β-GaSe [P6_3/mmc], two-dimensional crystal, 1 layer | HSE06+D3(BJ) | electron affinity (EA): 3.4 eV [observed: GaSe (phase not stated): electron affinity 3.35 eV]
InGa3Al2P6 [Pmm2], Pb_Al defect, 1 in 4 | PBEsol | length of lattice vector a: 3.960 Å | lattice parameter b: 11.79 Å | lattice constant c: 5.583 Å | average bond length at the dopant site (4 nearest neighbors): 2.653 Å | relative change in volume per atom: 3.296 %
ordered LaGa0.5Al0.5O3(11-20) surface [R-3], 5.4 Å film | PBE+D3(BJ) (remark: doubtful: it includes the strain energy of another functional's geometry) | surface formation energy: 1.4 J m⁻²
KYS2(11-20) surface [R-3m], 8.1 Å film | PBE | surface formation energy: 0.6 J m⁻²
normal spinel Zn2SnO4 | MACE-MPA-0 (machine-learned potential) | isotropic aggregate VP: 5.915 km/s | shear sound speed (polycrystalline): 2.797 km/s | θD from elastic constants: 409.7 K
SiS2 [P2_1/c] | HSE06 | calculated smallest direct gap: 4.173 eV
rock-salt SrSe [Fm-3m] | PBEsol | calculated Eg: 2.0 eV [observed: band gap 3.81 eV (NaCl type, single crystal, 2 K, indirect, X conduction band to Gamma valence band)]
L12 Pt3In, Ag_In defect, 1 in 8 | MACE-MPA-0 (machine-learned potential) | substitution energy E_sub: 1.8 eV
HfZr2N3 [C2/m], O substituting for N (site 1 of 2), 5.56% O | optB88-vdW | electronic density of states near the Fermi level (within about 0.4 eV): 0.330 states/eV per atom
RePtS2Te2(110) surface [Imm2], 5.1 Å film | PBEsol | work function φ: 4.9 eV
ordered Sc0.5In0.5N(010) surface [C2/m], 8.1 Å film | vdW-DF-cx | calculated Eg: 0.0 eV
Mo2S3Se [P2/m], sheet, 2 layers | HSE06@PBE | calculated smallest direct gap: 1.964 eV
ordered Ba0.75Sr0.25S [Pm-3m] | LDA | calculated Eg: 2.1 eV
Ti4Al2CN [P-3m1] | PBEsol | electronic density of states near the Fermi level (within about 0.2 eV): 0.441 states/eV per atom
β-NbNO(001) surface, 7.6 Å film | PBE0@PBE | ionisation energy: 7.9 eV
Al2Cu [P-3m1], (11-20) surface, 4.3 Å film | r2SCAN | surface formation energy: 1.2 J m⁻²
MoSeTe, two-dimensional crystal | r2SCAN+SOC (remark: doubtful) | electron affinity (EA): 4.9 eV
AgCu2Sn(100) surface [Pmmn], 4.4 Å film | PBEsol | mean NN distance: 2.665 Å | film thickness t from the outermost nuclear positions: 2.559 Å | minimum atomic pair distance r_min: 2.638 Å
TaSnS4 [P2/m] | r2SCAN+D3(BJ)-ATM | ΔHf: -0.9 eV atom⁻¹
AuAg3 [C2/m], (001) surface, 14.7 Å film | EAM (force field) | surface formation energy: 1.2 J m⁻²
InTe [P6_3/mmc], two-dimensional crystal, 3 layers | r2SCAN+D3(BJ) | ionisation energy: 5.1 eV
Pb4CdSTe4(11-20) surface [R3m], 8.8 Å film | HSE06 | electron affinity (EA): 3.6 eV
ordered Si0.5Sn0.5(11-20) surface [P3m1], 8.5 Å film, hydrogen-capped | PBEsol | ionisation energy: 4.6 eV
In3Al3Se4Te2, sheet | r2SCAN (remark: doubtful) | ionisation energy: 5.6 eV